Calculated properties

crystal & space group & method & remark & energy of mixing from In2Al8P5Sb5 and In2Al8P5As5 in the Cm structure [meV/atom] \\
\hline
Al₈As₃In₂P₅Sb₂ & No. 8 & revPBE & doubtful: it includes the strain energy of another functional's geometry & 7.803 \\